Calculated properties

Crystal & Space group & Case & Method & Remark & Result \\
\hline
InCr2NbB4 & Pmmm & fixed VCr2InB4 cell & HSE06 & - & D(E) averaged from about 0.2 eV below to about 0.2 eV above E_F 0.263 states/eV per atom \\
Co7Rh & Fm-3m & - & LDA (VWN) & - & D(E) averaged from about 0.2 eV below to about 0.2 eV above E_F 1.416 states/eV per atom; spin polarisation in the vicinity of the Fermi level -43.18 %; maximum local spin moment 1.787 μ_B \\
CoMn4Hf5 & P4/mmm & fixed Hf5Ru4Co cell & HSE12s & - & D(E) averaged from about 0.2 eV below to about 0.2 eV above E_F 0.483 states/eV per atom; spin polarisation in the vicinity of the Fermi level 2.71 %; maximum local spin moment 4.357 μ_B \\
Ti2C & P-3m1 & - & HSEsol & - & D(E) averaged from about 0.2 eV below to about 0.2 eV above E_F 0.412 states/eV per atom; average v_F 4.022 10⁵ m/s \\
NiPdSb4 & P4/mmm & - & TM & - & D(E) averaged from about 0.2 eV below to about 0.2 eV above E_F 0.303 states/eV per atom \\
AlRu4Nb & F-43m & - & LDA & - & D(E) averaged from about 0.2 eV below to about 0.2 eV above E_F 1.093 states/eV per atom \\
L12 Pd3Ti & - & uniaxial [111] strain of -2.4% & PBEsol & - & D(E) averaged from about 0.2 eV below to about 0.2 eV above E_F 0.545 states/eV per atom; average v_F 2.138 10⁵ m/s; ΔE vs. the undeformed cell 8.820 meV per atom; σ_uniaxial (tensile > 0) -8.118 GPa \\
Zn6FePtBa2 & Fm-3m & at 2 GPa & PBEsol & - & D(E) averaged from about 0.2 eV below to about 0.2 eV above E_F 0.511 states/eV per atom \\
Bi2AuAgSr2 & P-4m2 & uniaxial [100] strain of +1% & PBEsol & - & D(E) averaged from about 0.2 eV below to about 0.2 eV above E_F 0.095 states/eV per atom; ΔE vs. the undeformed cell 0.475 meV per atom; σ_uniaxial (tensile > 0) 0.513 GPa \\
NiScNS & P4/mmm & - & LDA & - & D(E) averaged from about 0.2 eV below to about 0.2 eV above E_F 0.452 states/eV per atom; average v_F 4.939 10⁵ m/s \\
W3SeS & Cmcm & on the lattice of Nb3SeS & rev-vdW-DF2 & doubtful & D(E) averaged from about 0.2 eV below to about 0.2 eV above E_F 0.993 states/eV per atom \\
AlAgY & Imm2 & - & LDA & - & D(E) averaged from about 0.2 eV below to about 0.2 eV above E_F 0.541 states/eV per atom \\
VFeRhPt & Pmmm & - & PBEsol & doubtful & D(E) averaged from about 0.2 eV below to about 0.2 eV above E_F 0.585 states/eV per atom; average v_F 3.482 10⁵ m/s; spin polarisation in the vicinity of the Fermi level -51.13 %; maximum local spin moment 2.455 μ_B; E_MCA (positive: easy axis, negative: easy plane) -0.549 meV per atom; MCA energy density (+ easy axis, − easy plane) -6.704 MJ/m³ \\
CGeSi3 & Imm2 & - & r²SCAN & - & D(E) averaged from about 0.2 eV below to about 0.2 eV above E_F 0.040 states/eV per atom \\
Co2C & P-31m & - & r²SCAN & - & D(E) averaged from about 0.2 eV below to about 0.2 eV above E_F 1.054 states/eV per atom \\
MoReTe4 & - & 2D sheet & r²SCAN & - & D(E) averaged from about 0.2 eV below to about 0.2 eV above E_F 0.315 states/eV per atom \\
Mo3S4Te2 & P-3m1 & - & optB88-vdW & - & D(E) averaged from about 0.2 eV below to about 0.2 eV above E_F 0.345 states/eV per atom \\
NbTa2Ti3Ge4 & Amm2 & +2% (001) biaxial strain & r²SCAN & - & D(E) averaged from about 0.2 eV below to about 0.2 eV above E_F 0.347 states/eV per atom; ΔE vs. the undeformed cell 11.69 meV per atom; ⟨σ_∥⟩ (tension positive) 5.765 GPa \\
WV2Ti & Immm & -3% (100) biaxial strain, out-of-plane dimension fixed & PBEsol & - & D(E) averaged from about 0.2 eV below to about 0.2 eV above E_F 1.335 states/eV per atom; average v_F 3.338 10⁵ m/s; ΔE vs. the undeformed cell 37.97 meV per atom; ⟨σ_∥⟩ (tension positive) -14.98 GPa \\
CuSiS2Se & C2/m & +3.6% biaxial strain in the (001) plane & r2SCAN+rVV10 & - & D(E) averaged from about 0.2 eV below to about 0.2 eV above E_F 0.639 states/eV per atom \\
CoNbTaTi & F-43m & fixed TiTaMoCo cell & HSE06 & - & D(E) averaged from about 0.2 eV below to about 0.2 eV above E_F 0.788 states/eV per atom; spin polarisation in the vicinity of the Fermi level 1.01 %; maximum local spin moment 1.587 μ_B \\
AlCuZr & Imma & uniaxial [010] strain of -1.5% & r²SCAN & - & D(E) averaged from about 0.2 eV below to about 0.2 eV above E_F 1.102 states/eV per atom; ΔE vs. the undeformed cell 2.619 meV per atom; σ_uniaxial (tensile > 0) -3.410 GPa \\
PbCuHf & P63/mmc & - & HSE06 & doubtful & D(E) averaged from about 0.2 eV below to about 0.2 eV above E_F 0.194 states/eV per atom \\
Pb3BeS4 & P-43m & - & vdW-DF2 & - & D(E) averaged from about 0.2 eV below to about 0.2 eV above E_F 0.106 states/eV per atom \\